| crystal | symmetry | method | result |
|---|---|---|---|
| BaNiNpO6 | C2 | hybrid DFT (HSE06) | computed smallest valence-to-conduction band separation at the same k-point 2.51 eV; computed band gap including spin-orbit coupling 2.23 eV |
| Pt7Ga | Fm-3m | DFT (r2SCAN) | formation energy -0.23 eV/atom |
| La2NiSi3 | P6/mmm | DFT (r2SCAN) | real permittivity ε′ at 633 nm 6.2; imaginary dielectric function ε2(633 nm) 17 |
| Sr3TeO6 | P21/c | DFT (r2SCAN) | Bader partial charge averaged over Sr sites 1.62 e; Bader partial charge averaged over Te sites 3.41 e; Bader partial charge averaged over O sites -1.38 e |
| V4FeGaC2 | P-6m2 | DFT (r2SCAN) | logarithmic volume derivative of the magnetic moment 1.72; bulk modulus 183 GPa |
| NiRhAs | Pnma | DFT (r2SCAN) | volume-specific absorption cross-section σ_abs/V of a small sphere in H₂O (400–700 nm) 14 μm²/μm³; volume-specific absorption cross-section σ_abs/V of a small sphere in H₂O (700–1350 nm) 4.3 μm²/μm³ |
| K4NiBr6 | R-3c | r²SCAN+U+rVV10 | magnitude of CQ(Br) 122 MHz; max. NQR freq. (Br) 61.2 MHz |
| Fe4O3F5 | Imm2 | hybrid DFT (HSE06) | computed band gap 1.56 eV |